Crystal  Space group  System  Method  Remark  Result
solid Ca(dme)(C5H5)2  -  molecular crystal, space group Fdd2, 2 formula units per primitive cell  r2SCAN-D4//rev-vdW-DF2  the same calculation in rev-vdW-DF2 missed its lab check on differences between like compounds; melting and decomposition are ignored; this method overstates metal-organics' vapor pressures, on average over tenfold  decimal logarithm of the saturated vapour pressure in Pa at 25 °C -4.1; decimal logarithm of the saturated vapour pressure in Pa at 150 °C 2.0; decimal logarithm of the saturated vapour pressure in Pa at 200 °C 3.5; decimal logarithm of the saturated vapour pressure in Pa at 250 °C 4.8; temperature for a sublimation pressure of 1 Torr 427 K
Co  P6₃/mmc  under uniaxial tension along [101̄0], all other stress components relaxed  PBEsol  past the first instability in PBEsol  true tensile stress σ at ε = 12.5% 26.8 GPa; true tensile stress σ at ε = 15% 29.0 GPa; true tensile stress σ at ε = 17.5% 30.2 GPa; true tensile stress σ at ε = 20% 31.0 GPa; true tensile stress σ at ε = 22.5% 31.5 GPa; true tensile stress σ at ε = 25% 31.4 GPa
aqueous cleavage of the Ge-O bond of GeH(GeH3)2-OH (a cluster model of germanium) by water  -  associative pathway in pure water, 3 extra explicit H2O  PBE0-D3(BJ)/SMD//B3LYP-D4  this method missed its lab check  ΔG(separated reactants → reactant complex) at 25 °C 8.7 kJ/mol; G_rel of the intermediate (adduct, 25 °C, separated reactants as reference) 98.2 kJ/mol; Gibbs energy ΔG of the post-reactive complex relative to the reactants at infinite separation (25 °C) 7.3 kJ/mol
reaction Ti(N(CH3)2)Cl2* → Ti(N(CH3)2)Cl* + Cl* on Si-terminated C49-TiSi2(021) (axes a < c < b)  -  -  RPBE//rev-vdW-DF2  -  activation energy from the adsorbed reactant 0.33 eV
amorphous In-Ga-Zn-O (In:Ga:Zn = 10:1:1)  -  O atom (neighbours In at 2.02 Å (which has 5 O), In at 2.08 Å (5 O), In at 2.12 Å (6 O)), quenched sample no. 7, free of defects, convolved with a 1 eV broadening function, energies calibrated on the observed peak of ZnO  LAK with a full core hole on r2SCAN geometries  not checked against measurements; a learned potential made the glass  maximum cross-section σ_max of the 1st of 2 O K-edge absorption peaks 0.78 Mb; X-ray absorption cross-section σ at the 2nd of 2 O K-edge peaks 0.89 Mb
zinc-blende GaAs  F-43m  Be on Ga's site next to interstitial H, in its lowest form at each charge  HSE06  -  lowest eigenvalue of the elastic dipole tensor in charge state 0 (positive for lattice expansion) -1.9 eV; intermediate eigenvalue of the elastic dipole tensor in charge state 0 (positive for lattice expansion) -1.9 eV; P1 in the 0 charge state (elastic dipole principal values ordered P1 ≥ P2 ≥ P3, positive for dilatation of the crystal) 2.0 eV
low-density non-crystalline InGaZnO₄ (mass density 5.53 g/cm³)  -  H atom (neighbours Ga at 1.64 Å (which has 3 O), In at 2.11 Å (5 O); nearest O at 2.73 and 2.76 Å) at an O vacancy holding two H (charge 0; as two H on metals; the missing O was bonded to 3 In and 1 Ga; nearest metals Ga at 1.9 Å, In at 2.3 Å, In at 2.4 Å, In at 2.8 Å and Zn at 3.3 Å)  r2SCAN  such values missed their lab check, which had only other elements; a learned potential made the glass; includes a lasting rearrangement of the glass  C_Q(²H) 0.062 MHz; asymmetry parameter η of the electric field gradient tensor 0.31
amorphous In-Ga oxide (In:Ga = 1:5)  -  In atom (bonded to 5 O at 2.05 to 2.21 Å), defect-free, quenched sample 8  LAK on r2SCAN geometries  such values missed their lab check, which had only other elements; a learned potential made the glass  QCC C_Q for In-115 251 MHz